| Compound | System | Theory | Remark | Trap charge state in equilibrium with EF at Ev of 4H-SiC [e] | Stable charge state at the CBM of 4H-SiC [e] |
|---|---|---|---|---|---|
| Si_C near the SiO2/4H-SiC heterointerface, model 3 with both polar faces | SiO2 on silicon-face (0001) 4H-SiC, site in the SiC 3.8 Å away from interface 1, with 4 nearest-neighbour Si | HSE06 hybrid DFT | one site in one model; shallow levels aren't counted | 1 | 0.00 |